Simulation summary

* Ba2MgIr2Ga (Ibam): DFT (r2SCAN) zz component of the Ba electric-field-gradient tensor in its principal axis system -1.47 ×10²¹ V/m², Ba quadrupolar asymmetry parameter ηQ 0.70, size of the Ba NMR quadrupolar coupling CQ 8.41 MHz, highest nuclear quadrupole resonance frequency of barium 4.54 MHz, zz component of the Mg electric-field-gradient tensor in its principal axis system 0.41 ×10²¹ V/m², Mg quadrupolar asymmetry parameter ηQ 0.02
* Na8SnSi6O18 (R-3m, No. 166): DFT (r2SCAN) zz component of the Sn electric-field-gradient tensor in its principal axis system -1.62 ×10²¹ V/m², Sn quadrupolar asymmetry parameter ηQ 0.00, zz component of the Si electric-field-gradient tensor in its principal axis system -4.30 ×10²¹ V/m², Si quadrupolar asymmetry parameter ηQ 0.62
* Rb2Pb2S3 (C2/c, No. 15): r2SCAN+rVV10 zz component of the Rb electric-field-gradient tensor in its principal axis system -4.57 ×10²¹ V/m², Rb quadrupolar asymmetry parameter ηQ 0.65, size of the Rb NMR quadrupolar coupling CQ 14.7 MHz, highest nuclear quadrupole resonance frequency of rubidium 7.86 MHz, zz component of the Pb electric-field-gradient tensor in its principal axis system -26.7 ×10²¹ V/m², Pb quadrupolar asymmetry parameter ηQ 0.96
* V3NiAu (I4mm, No. 107): DFT (r2SCAN) zz component of the Ni electric-field-gradient tensor in its principal axis system -3.09 ×10²¹ V/m², Ni quadrupolar asymmetry parameter ηQ 0.12, size of the Ni NMR quadrupolar coupling CQ 12.1 MHz, highest nuclear quadrupole resonance frequency of nickel 6.07 MHz
* YSc2MgN (P4/mmm, No. 123): DFT (r2SCAN) zz component of the Y electric-field-gradient tensor in its principal axis system -9.95 ×10²¹ V/m², Y quadrupolar asymmetry parameter ηQ 0.00, zz component of the Sc electric-field-gradient tensor in its principal axis system -6.54 ×10²¹ V/m², Sc quadrupolar asymmetry parameter ηQ 0.03, size of the Sc NMR quadrupolar coupling CQ 34.8 MHz, highest nuclear quadrupole resonance frequency of scandium 7.46 MHz
* TiPd2Au2 (P2_1/m, No. 11): DFT (r2SCAN) zz component of the Ti electric-field-gradient tensor in its principal axis system -0.77 ×10²¹ V/m², Ti quadrupolar asymmetry parameter ηQ 0.41, size of the Ti NMR quadrupolar coupling CQ 4.62 MHz, highest nuclear quadrupole resonance frequency of titanium 0.972 MHz
* C8H7BrO (Cc, No. 9): r2SCAN+rVV10 zz component of the O electric-field-gradient tensor in its principal axis system -17.9 ×10²¹ V/m², O quadrupolar asymmetry parameter ηQ 0.25, size of the O NMR quadrupolar coupling CQ 11.1 MHz, highest nuclear quadrupole resonance frequency of oxygen 3.28 MHz, zz component of the Br electric-field-gradient tensor in its principal axis system 74.6 ×10²¹ V/m², Br quadrupolar asymmetry parameter ηQ 0.14
* SrLaPd2 (P2_1/m, No. 11): DFT (r2SCAN) zz component of the Sr electric-field-gradient tensor in its principal axis system -1.97 ×10²¹ V/m², Sr quadrupolar asymmetry parameter ηQ 0.71, size of the Sr NMR quadrupolar coupling CQ 14.5 MHz, highest nuclear quadrupole resonance frequency of strontium 2.32 MHz, zz component of the La electric-field-gradient tensor in its principal axis system 1.83 ×10²¹ V/m², La quadrupolar asymmetry parameter ηQ 0.81
* KMoSbO5 (P2_1/c, No. 14): DFT (r2SCAN) zz component of the K electric-field-gradient tensor in its principal axis system -1.64 ×10²¹ V/m², K quadrupolar asymmetry parameter ηQ 0.84, size of the K NMR quadrupolar coupling CQ 2.39 MHz, highest nuclear quadrupole resonance frequency of potassium 1.33 MHz, zz component of the Mo electric-field-gradient tensor in its principal axis system -2.66 ×10²¹ V/m², Mo quadrupolar asymmetry parameter ηQ 0.79
* Zr6IrAs2 (P-62m, No. 189): DFT (r2SCAN) zz component of the As electric-field-gradient tensor in its principal axis system -0.78 ×10²¹ V/m², As quadrupolar asymmetry parameter ηQ 0.00, size of the As NMR quadrupolar coupling CQ 5.83 MHz, highest nuclear quadrupole resonance frequency of arsenic 2.91 MHz
* MgMnB4 (Cmmm, No. 65): DFT (r2SCAN) zz component of the Mg electric-field-gradient tensor in its principal axis system 0.41 ×10²¹ V/m², Mg quadrupolar asymmetry parameter ηQ 0.06, size of the Mg NMR quadrupolar coupling CQ 1.95 MHz, highest nuclear quadrupole resonance frequency of magnesium 0.584 MHz, zz component of the Mn electric-field-gradient tensor in its principal axis system 4.40 ×10²¹ V/m², Mn quadrupolar asymmetry parameter ηQ 0.25
* MgZnPtO4 (Imma, No. 74): DFT (r2SCAN) zz component of the Mg electric-field-gradient tensor in its principal axis system 1.51 ×10²¹ V/m², Mg quadrupolar asymmetry parameter ηQ 0.05, size of the Mg NMR quadrupolar coupling CQ 7.26 MHz, highest nuclear quadrupole resonance frequency of magnesium 2.18 MHz, zz component of the Zn electric-field-gradient tensor in its principal axis system -5.64 ×10²¹ V/m², Zn quadrupolar asymmetry parameter ηQ 0.31
* NbMn3B2 (P6/mmm, No. 191): DFT (r2SCAN) zz component of the Nb electric-field-gradient tensor in its principal axis system -7.97 ×10²¹ V/m², Nb quadrupolar asymmetry parameter ηQ 0.00, size of the Nb NMR quadrupolar coupling CQ 61.6 MHz, highest nuclear quadrupole resonance frequency of niobium 10.3 MHz, zz component of the Mn electric-field-gradient tensor in its principal axis system -7.48 ×10²¹ V/m², Mn quadrupolar asymmetry parameter ηQ 0.33
* C17H17FO2 (P-1): r2SCAN+rVV10 zz component of the F electric-field-gradient tensor in its principal axis system 27.2 ×10²¹ V/m², F quadrupolar asymmetry parameter ηQ 0.16
* Mn5Pd6Ga (Immm, No. 71): DFT (r2SCAN) zz component of the Ga electric-field-gradient tensor in its principal axis system -0.30 ×10²¹ V/m², Ga quadrupolar asymmetry parameter ηQ 0.44, size of the Ga NMR quadrupolar coupling CQ 1.25 MHz, highest nuclear quadrupole resonance frequency of gallium 0.643 MHz
* TlHgAuTe2 (P2/c, No. 13): r2SCAN+rVV10 zz component of the Tl electric-field-gradient tensor in its principal axis system -11.7 ×10²¹ V/m², Tl quadrupolar asymmetry parameter ηQ 0.50, zz component of the Te electric-field-gradient tensor in its principal axis system -21.2 ×10²¹ V/m², Te quadrupolar asymmetry parameter ηQ 0.33
* Sc3Zr3CuTe2 (P-62m, No. 189): DFT (r2SCAN) zz component of the Sc electric-field-gradient tensor in its principal axis system -2.17 ×10²¹ V/m², Sc quadrupolar asymmetry parameter ηQ 0.06, size of the Sc NMR quadrupolar coupling CQ 11.5 MHz, highest nuclear quadrupole resonance frequency of scandium 2.47 MHz, zz component of the Zr electric-field-gradient tensor in its principal axis system -5.85 ×10²¹ V/m², Zr quadrupolar asymmetry parameter ηQ 0.69
* Y2Co2Ge2C (C2/m, No. 12): DFT (r2SCAN) zz component of the Ge electric-field-gradient tensor in its principal axis system 10.2 ×10²¹ V/m², Ge quadrupolar asymmetry parameter ηQ 0.07, size of the Ge NMR quadrupolar coupling CQ 48.3 MHz, highest nuclear quadrupole resonance frequency of germanium 8.05 MHz, zz component of the C electric-field-gradient tensor in its principal axis system -2.95 ×10²¹ V/m², C quadrupolar asymmetry parameter ηQ 0.43
* CaMgPb (Pnma, No. 62): DFT (r2SCAN) zz component of the Ca electric-field-gradient tensor in its principal axis system 0.82 ×10²¹ V/m², Ca quadrupolar asymmetry parameter ηQ 0.25, size of the Ca NMR quadrupolar coupling CQ 0.813 MHz, highest nuclear quadrupole resonance frequency of calcium 0.173 MHz, zz component of the Mg electric-field-gradient tensor in its principal axis system 0.42 ×10²¹ V/m², Mg quadrupolar asymmetry parameter ηQ 0.58
* Ba3MgIn (Cmcm): DFT (r2SCAN) zz component of the Mg electric-field-gradient tensor in its principal axis system -0.16 ×10²¹ V/m², Mg quadrupolar asymmetry parameter ηQ 0.31, size of the Mg NMR quadrupolar coupling CQ 0.786 MHz, highest nuclear quadrupole resonance frequency of magnesium 0.231 MHz, zz component of the In electric-field-gradient tensor in its principal axis system 0.95 ×10²¹ V/m², In quadrupolar asymmetry parameter ηQ 0.48
* Y2Ag7 (Cmcm, No. 63): DFT (r2SCAN) zz component of the Y electric-field-gradient tensor in its principal axis system -1.84 ×10²¹ V/m², Y quadrupolar asymmetry parameter ηQ 0.31
* Ca2Y3Se6 (C2/m, No. 12): r2SCAN+rVV10 zz component of the Ca electric-field-gradient tensor in its principal axis system -0.15 ×10²¹ V/m², Ca quadrupolar asymmetry parameter ηQ 0.25, size of the Ca NMR quadrupolar coupling CQ 0.149 MHz, highest nuclear quadrupole resonance frequency of calcium 0.032 MHz
* RhIn3 (Cmcm): DFT (r2SCAN) zz component of the Rh electric-field-gradient tensor in its principal axis system -3.70 ×10²¹ V/m², Rh quadrupolar asymmetry parameter ηQ 0.90
* Nb3Mo2Rh (Cmmm, No. 65): DFT (r2SCAN) zz component of the Rh electric-field-gradient tensor in its principal axis system -2.63 ×10²¹ V/m², Rh quadrupolar asymmetry parameter ηQ 0.10